{"compound": "WHfS₄", "space_group": "Cmm2, orthorhombic", "method": "DFT (LDA)", "electronic density of states near the Fermi level (within about 0.2 eV) [states/eV per atom]": 0.594}
{"compound": "Hf₂Nb₂B₃", "space_group": "C2/m, monoclinic", "system": "on the lattice of Hf2Nb2C3", "method": "DFT-PBEsol", "electronic density of states near the Fermi level (within about 0.2 eV) [states/eV per atom]": 0.493}